DFT results

Task: estimate the r²SCAN + Boltzmann transport result for Sc2RuIn (P4/mmm) (remark: this method missed its lab check).
Answer: phonon-limited electrical resistivity along a at 373 K 23.2 micro-ohm cm, phonon-limited electrical resistivity along c at 373 K 11.4 micro-ohm cm and directionally averaged electron-phonon resistivity at 373 K 17.3 micro-ohm cm

Q: What does r²SCAN-D4//ωB97X-D3(BJ) give for gaseous GeEt3Cl (name: chlorotriethylgermane) (remark: not checked against measurements; the ion is at best metastable)?
A: The vertical detachment energy (VDE) of the anion is 1.94 eV.

Q: What does GGA-PBEsol give for layered hexagonal Al0.83Sc0.17N doped with 8.33 cat% Y, held flat (stress-free, Al36Sc8Y4N48 SQS supercell, one configuration) (remark: not checked against measurements)?
A: The lattice constant a is 3.425 angstrom and the cell parameter c is 4.304 angstrom.

Task: estimate the r²SCAN result for an O atom (bonded to 2 Ga and 1 Zn; 3.29 Å from the defect) at interstitial H (charge -1; as a hydroxyl; nearest metals Zn at 2.3 Å, Zn at 2.4 Å, Ga at 3.0 Å, In at 3.0 Å and Zn at 3.0 Å) in a-InGaZnO4 at a low density of 5.53 g/cm³ (remark: such values missed their lab check; a learned potential made the glass; metals trap two of the electrons, and in HSE06 such forms are almost never as stable as charge +1; includes a lasting rearrangement of the glass).
Answer: ¹⁷O QCC (C_Q) 5.66 MHz and η (EFG) 0.26

Q: What does HSE06 on r²SCAN geometries give for a Ga atom (neighbours O at 1.84, 1.87 and 1.92 Å; nearest metal Ga at 2.98 Å; 1.61 Å from the defect) with the most spin in its sphere at an O vacancy (charge +1; the missing O was bonded to 2 Ga and 1 Zn; nearest metals Ga at 1.6 Å, Zn at 2.0 Å, Ga at 2.5 Å, Ga at 2.8 Å and Ga at 3.2 Å) in amorphous Ga-Zn oxide (Ga:Zn = 5:1) (remark: a learned potential made the glass; this form is never the stable one in HSE06)?
A: The s-like net spin within the atom's PAW radius is 0.154 electrons, the spin-up minus spin-down p occupancy of the atom's PAW sphere is 0.126 electrons and the d component of the site-projected spin magnetisation (PAW sphere) is 0.006 electrons.

Q: What does HSE06 on r²SCAN geometries give for a Zn atom (bonded to 5 O; 2.60 Å from the defect) at an O vacancy holding two H (charge 0; as two H on metals; the missing O was bonded to 1 In, 1 Ga and 2 Zn; nearest metals Ga at 1.9 Å, Zn at 2.1 Å, Zn at 2.1 Å, In at 2.4 Å and Zn at 3.3 Å) in non-crystalline In–Ga–Zn oxide with [In]:[Ga]:[Zn] = 2:1:3 (remark: such values missed their lab check; a learned potential made the glass)?
A: The ⁶⁷Zn C_Q is 31.7 MHz.

Task: estimate the r²SCAN (VASP) result for Al substituting for Ge at the (111) coherent twin boundary in Ge (Fd-3m) (net charge -1 e) (remark: not checked against measurements).
Answer: segregation energy at the site closest to the fault plane (negative = bound) 0.006 eV and segregation energy at the lowest-energy site near the fault (negative = bound) -0.002 eV

Task: estimate the r²SCAN+rVV10 result for polar orthorhombic (Pca21) Hf0.5Zr0.5O2 with Gd on 6.25% of the cation sites and compensating vacancies on 1.56% of the O sites ((001) film at -3% biaxial strain, one quasi-random Hf15Zr15Gd2O63 cell).
Answer: effective coordination number (ECN) of Gd 6.4, mean bond length at Gd sites 2.273 angstrom, effective coordination number (ECN) of Hf 6.7, mean bond length at Hf sites 2.108 angstrom, effective coordination number (ECN) of Zr 6.6 and mean bond length at Zr sites 2.118 angstrom

Task: estimate the TASK result for V_Si near the HfO2/Si(001) interface (on the Si side, 1.7 Å from interface 1 (HfO2 on the top (001) face of Si), site with 4 Si nearest neighbors) (remark: one site in one model; shallow levels aren't counted; includes a wider rearrangement of the stack; the carrier is trapped on other atoms nearby).
Answer: thermodynamically stable charge state with the Fermi level at the Si valence band maximum 1 e and stable charge state at the Si CBM -2 e

Q: What does harmonic transition-state theory on RPBE//rev-vdW-DF2 give for *AlH(CH3)2Cl → *AlH(CH3)2 + *Cl on Al3Ti(110) (Al-terminated)?
A: The 200 °C forward rate constant, log10(k/s⁻¹) is 10.8, the 300 °C forward rate constant, log10(k/s⁻¹) is 11.2, the 400 °C forward rate constant, log10(k/s⁻¹) is 11.4 and the log10(k_rev/s⁻¹) at 300 °C, per site at unit coverages is 10.3.

Q: What does ωB97M-V//ωB97X-D3(BJ) give for the gas-phase fragmentation of the GeCl anion to Cl⁻ and neutral Ge (remark: not checked against measurements; an atom's spin-orbit lowering may be too small)?
A: The dissociation energy (T = 0 K) is 1.71 eV.

Q: What does PBE0-D3(BJ)//ωB97X-D3(BJ) give for gaseous SnI4 (name: tin tetraiodide) (remark: not checked against measurements)?
A: The vertical ionization potential is 9.21 eV, the adiabatic ionisation potential (AIP) is 9.00 eV and the adiabatic EA is 2.86 eV.

Task: estimate the r²SCAN-D4//PBE0-D3(BJ) result for the gas-phase reaction TiF4 + NH3 → TiF3(NH2) + HF (remark: not checked against measurements; the saddle lies below the separated products; the barrier from the reactants' complex may be much higher).
Answer: enthalpy of activation at 298 K (one step, relative to separated reactants) 71.0 kJ mol⁻¹

Q: What does DD-PBE0 give for interstitial O in amorphous In-Ga-Zn oxide (In:Ga:Zn = 1:1:2) (at a site where it rests at charge 0 as a peroxide ion, with O bonded to Ga at 1.93 Å, In at 2.19 Å, and O bonded to In at 2.07 Å, Zn at 2.20 Å) (remark: a learned potential made the glass; not checked against measurements, and a related check on crystals missed; one site in one model)?
A: The Ec − ε(0/2-) is 1.36 eV and the ε(0/2-) − Ev is 2.14 eV.

Q: What does CCSD(T)//ωB97X-D3(BJ) give for the gas-phase dissociative ionization e⁻ + TaFCl → TaCl + F⁺ + 2 e⁻ (remark: not checked against measurements; includes a large, rough spin-orbit shift; a ground state's spin is unsure)?
A: The Eth (thermochemical, 0 K) is 23.89 eV.

Task: estimate the collision theory for hard spheres 5 Å across result for the gas-phase reaction WCl5 + SiH3OSiOSiH3 → W(SiCl(OSiH3)2)Cl4 (second reactant: a molecular model of a twofold Si, which is a silylene; surface modeled: silica) (remark: not checked against measurements; no saddle was found, and the real rate may be far lower).
Answer: log10 k∞ at 100 °C (upper limit, k∞ in cm³ molecule⁻¹ s⁻¹) -9.6, log10 k∞ at 200 °C (upper limit, k∞ in cm³ molecule⁻¹ s⁻¹) -9.6, log10 k∞ at 300 °C (upper limit, k∞ in cm³ molecule⁻¹ s⁻¹) -9.5 and log10 k∞ at 400 °C (upper limit, k∞ in cm³ molecule⁻¹ s⁻¹) -9.5

Q: What does r²SCAN+rVV10 give for polar o-HfO2 with 6.25% of the cations replaced by Si ((111) growth plane, +2% biaxial strain, disorder represented by a single quasi-random Hf30Si2O64 supercell) (remark: the polar phase is strongly distorted)?
A: The average AIM (Bader) charge of Si is 3.30 e, the average AIM (Bader) charge of Hf is 2.73 e and the average AIM (Bader) charge of O is -1.38 e.

Q: What does harmonic transition-state theory on rev-vdW-DF2 give for Rh(CH2CHCH)(CO)2* → Rh(CO)2* + CH2CHCH* on Rh(111) precovered with 9.9 O atoms/nm² (cell cross-section 1.01 nm^2) (remark: this method missed its lab check on clean surfaces' barriers; the layer rearranges into a higher form than its reference, and a lower one may exist; the search may have missed a lower arrangement of the layer)?
A: The 200 °C forward rate constant, log10(k/s⁻¹) is -0.9, the 300 °C forward rate constant, log10(k/s⁻¹) is 1.7, the 400 °C forward rate constant, log10(k/s⁻¹) is 3.6 and the log10(k_rev/s⁻¹) at 300 °C, per site at unit coverages is 0.8.

Q: What does HSE06 on r²SCAN+rVV10 geometries give for a freestanding Hf0.5Zr0.5O2 membrane with (111) faces and 4 cation layers, derived from the polar oIII polymorph (Pca2_1) (c-axis polarization, alternating hafnium and zirconium planes, uncovered surfaces) (remark: not checked against measurements; the k-mesh can miss a band edge)?
A: The ionization potential of the positively poled surface is 6.30 eV, the VBM depth below the vacuum level of the negative polar face is 7.91 eV, the electron affinity of the positive polar surface is 2.09 eV, the electron affinity (negative polarization face) is 3.70 eV and the calculated Eg (counting any surface states) is 4.2 eV.

Q: What does B3LYP-D4/C-PCM with 12 explicit outer waters give for [Ru(NH3)4(H2O)2]²⁺(aq) (singlet octahedral complex)?
A: The mean length of the Ru–ammine bonds is 2.129 angstrom, the mean Ru–O(H2O) bond length is 2.208 angstrom, the nHB donated to outer-shell waters is 7 and the number of hydrogen bonds accepted from outer-sphere water molecules is 2.

Q: What does r²SCAN+rVV10//rev-vdW-DF2 give for the elementary step SiHCH3* → SiCH3* + H* at the Co/Si-terminated (100) surface of CoSi (remark: the same calculation in rev-vdW-DF2 missed its lab check; the slab's lower magnetic state isn't used; the top lies below the separated reactants or products)?
A: The transition-state energy relative to the adsorbed reactant is 0.25 eV.

Task: estimate the RPBE//r²SCAN+rVV10 result for a full inhibitor layer of iodoethane (bound by EtI → C2H4* + I* + ½ H2) on bare ruthenium(0001) (2.5 molecules per nm² in a 1.57 nm² surface cell) (remark: r2SCAN+rVV10 missed its lab check on layers' densities and losses; the first product reacted further).
Answer: average reaction energy per molecule -1.25 eV and re-adsorption reaction energy of the least strongly bound molecule -1.09 eV

Task: estimate the r²SCAN with semicore states result for a Zn atom (bonded to 4 O at 1.92 to 2.07 Å) in non-crystalline In–Ga–Zn oxide with [In]:[Ga]:[Zn] = 1:1:4 (sample 2, generated by quenching, no defect introduced) (remark: such values missed their lab check; a learned potential made the glass).
Answer: ⁶⁷Zn C_Q 27.3 MHz

Task: estimate the r²SCAN result for an O atom (bonded to 3 Ga; 2.92 Å from the defect) at an O vacancy (charge +2; the missing O was bonded to 3 Ga; nearest metals Ga at 2.0 Å, Ga at 2.1 Å, Ga at 2.2 Å, Zn at 2.7 Å and Zn at 3.1 Å) in non-crystalline In–Ga–Zn oxide with [In]:[Ga]:[Zn] = 1:2:1 (remark: not checked against measurements; a learned potential made the glass; without the cell's charged background, about 0.2 eV higher per unit of positive charge; with the core hole its sign may differ).
Answer: initial-state O 1s core-level binding energy shift relative to the O average in the defect-free film 0.12 eV and O 1s binding energy shift without final-state effects, relative to the same atom in the absence of the defect 0.25 eV